Simulation summary

crystal, symmetry, case, method, remark, result
Ca2AgAuAs2, P-6m2, "(11-20) surface, 4.4 Å film", HSE06, doubtful: it includes the strain energy of another functional's geometry, surface energy 0.79 J/m2
YRu2CP, Cmcm, "(100) surface, 3.7 Å film", SOGGA, -, work function 4.17 eV